Simulation summary

- Hf₄ZnN₂ in Cmcm, (023) slab: r²SCAN+rVV10 work function 3.61 eV
- Pd2Zn in Pnma, spin-orbit: if heavy: r2SCAN phonon-limited resistivity at 300 K along the best direction 5.00 μΩ cm, ratio of the highest to the lowest resistivity by direction 1.67, phonon-limited resistivity at 77 K by Ziman's formula in r2SCAN, with any correction for spin-orbit coupling 1.08 μΩ cm, rise of the phonon-limited resistivity with temperature at 300 K in r2SCAN, with any correction for spin-orbit coupling 0.353 % per K, Drude lifetime of the electrons at 300 K in r2SCAN, with any correction for spin-orbit coupling 38.2 fs, plasma energy in r2SCAN, with any correction for spin-orbit coupling 4.64 eV
- SnP₂Se₃S₃ in R3: r²SCAN's bands fitted to HSE06's (with spin-orbit coupling) band gap of the bands used, in HSE06 with spin-orbit coupling 1.51 eV
- CaZn₂P₂ in P3̄m1: phonons at Γ and the response to a field (r²SCAN+rVV10) static permittivity, as AMSET was given it 17.0, polar phonon's effective energy 41 meV
- La₄B₂N₅ in C2/m: r2SCAN resistivity at 300 K of a square wire 8 nm wide in r2SCAN, with any correction for spin-orbit coupling 54.2 μΩ cm, Drude lifetime of the electrons at 300 K in r2SCAN, with any correction for spin-orbit coupling 21.6 fs, phonon-limited resistivity at 77 K by Ziman's formula in r2SCAN, with any correction for spin-orbit coupling 5.83 μΩ cm, plasma energy in r2SCAN, with any correction for spin-orbit coupling 1.98 eV, rise of the phonon-limited resistivity with temperature at 300 K in r2SCAN, with any correction for spin-orbit coupling 0.434 % per K, ratio of the highest to the lowest resistivity by direction in r2SCAN, with any correction for spin-orbit coupling 8.83
- Li₃MoO₄ in P1̄: r2SCAN bulk modulus 92 GPa
- SmInS₃ in Pmc2₁: r2SCAN lattice thermal conductivity in its best direction at 300 K by the Boltzmann equation in r2SCAN 4.00 W/(m K)
- Cd₂B₂O₅ in P1̄: HSE06 lattice thermal conductivity along a at 300 K by the Boltzmann equation in HSE06 2.69 W/(m K), lattice thermal conductivity along b at 300 K by the Boltzmann equation in HSE06 2.17 W/(m K), lattice thermal conductivity along c at 300 K by the Boltzmann equation in HSE06 2.25 W/(m K), free path beyond which half of the heat is carried at 300 K by the Boltzmann equation in HSE06 19.6 nm, mean lattice thermal conductivity with one isotope of each element at 300 K by the Boltzmann equation in HSE06 2.41 W/(m K), share of the heat-carrying phonons' scattering that is by four-phonon collisions at 300 K by the Boltzmann equation in HSE06 17.6 %
- AlV₃O₉ in C2/c: r²SCAN+rVV10 volume 14.2 Å³ per atom
- rhodonite (MnSiO₃): r²SCAN+U, with HSE06's ε∞ static dielectric constant 9.0; vs measured: static permittivity 7.1 (rhodonite, natural mineral)
- Ti₃SnO₈ in P2: the Bethe-Salpeter equation (on r²SCAN's bands, from G0W0's gap) calculated photon energy of the first bright exciton (counted from G0W0's gap) 3.90 eV
- Ca₄ReN₄ in P1̄: r2SCAN magnetic moment 0.00 μB per atom
- Mn₃Cr₂Si₃O₁₂ garnet: r²SCAN+U bulk modulus 169 GPa
- CdGa₄As₄S in R3m: Boltzmann equation in r²SCAN share of the lattice thermal conductivity that is tunnelling between modes at 300 K by the Boltzmann equation in r2SCAN 0.70 %, ratio of the best direction's lattice thermal conductivity to the worst's at 300 K by the Boltzmann equation in r2SCAN 2.05, lattice thermal conductivity in its worst direction at 300 K by the Boltzmann equation in r2SCAN 9.46 W/(m K), mean width of the phonons, as a share of their frequency, at 300 K by the Boltzmann equation in r2SCAN 0.68 %, mean lattice thermal conductivity in r2SCAN at 300 K 16.06 W/(m K)
- Na₂Sn₄O₉ in P3̄c1: DD-r²SCANH with spin-orbit coupling excess of the least direct gap over the band gap by DD-r2SCANH 0.02 eV
- Bi2InTe4 in R-3m: r²SCAN+rVV10 volume 33.3 Å³ per atom
- pyrochlore Ca₂Sb₂O₇: r2SCAN shear modulus 105 GPa, Young's modulus 259 GPa
- SrAuIn in Pnma: r²SCAN+rVV10 magnetic moment 0.00 μB per atom
- ZnTi₅N₆ in C2/m: r2SCAN shear modulus 179 GPa, Young's modulus 442 GPa
- HfTe in P4/nmm: optB86b-vdW density 10.47 g/cm³, energy above competing phases 3 meV/atom, states at Fermi level 0.61 per eV per atom
- ScSnH in P6̄m2: Boltzmann equation in r²SCAN share of the lattice thermal conductivity that is tunnelling between modes at 300 K by the Boltzmann equation in r2SCAN 0.75 %, mean width of the phonons, as a share of their frequency, in r2SCAN at 300 K 2.2 %
- Nb₄ZnSi in P4/mcc: r2SCAN magnetic moment 0.00 μB per atom
- HgNO₃ in P2₁: HSE06+D3 formation energy -0.30 eV per atom
- Ti₄GaC₂ in P6₃/mmc: r²SCAN+rVV10 formation energy -0.81 eV per atom
- delafossite CuScO2 in R-3m: r2SCAN density 4.59 g/cm³, energy above competing phases 12 meV/atom, cohesive energy 5.99 eV/atom
- Pb₂Te₃ in C2/c: phonons at Γ and the response to a field (r²SCAN+rVV10) static permittivity, as AMSET was given it 75.1, polar phonon's effective energy 12 meV
- SrSiO₃ in R3̄m, temperature: 300: Boltzmann equation in PET-MAD, on a structure that the potential relaxed and DFT didn't mean lattice thermal conductivity at 300 K by the Boltzmann equation in a learned potential 6.28 W/(m K), lattice thermal conductivity in its best direction at 300 K by the Boltzmann equation in a learned potential 6.99 W/(m K), lattice thermal conductivity in its worst direction at 300 K by the Boltzmann equation in a learned potential 5.93 W/(m K), ratio of the best direction's lattice thermal conductivity to the worst's at 300 K by the Boltzmann equation in a learned potential 1.18, mean lattice thermal conductivity with one isotope of each element at 300 K by the Boltzmann equation in a learned potential 6.32 W/(m K), mean width of the phonons, as a share of their frequency, at 300 K by the Boltzmann equation in a learned potential 2.04 %
- CdBiP in C2: r²SCAN+rVV10 magnetic moment 0.00 μB per atom
- CuIn5Se8 in P-42m: r2SCAN volume 28.2 Å³ per atom
- KAlTe2 in I4/mcm: r2SCAN shear modulus 14 GPa, Young's modulus 34 GPa
- FeIr₅Al₆ in Cmmm: r2SCAN depth of absorption at 30.4 nm by TDDFT 18.0 nm, depth of absorption at 58.4 nm by TDDFT 7.4 nm, reflectance at 30.4 nm by TDDFT 1.49 %, reflectance at 58.4 nm by TDDFT 21.9 %
- AlSiCN in Pca21: r2SCAN formation energy -0.91 eV per atom